First-principles data

Crystal; System; Method; Remark; Energy of reaction between the separated reactants and the separated products [eV]
α-cristobalite SiO2(101) with 4.9 Q3 silanols per nm²; "etch step (*O)2(*S)SiF + HF(g) + NH3(g) → (*O)(*S)SiF2 + *OH + NH3(g) (HF breaking the Si-O back bond, with NH3 as the proton's relay; S in place of one of the site's O neighbours), periodic surface cell, 1.63 nm² in area"; ωB97M-V//r²SCAN+rVV10 with a CCSD(T) cluster correction; not checked against measurements; 0.11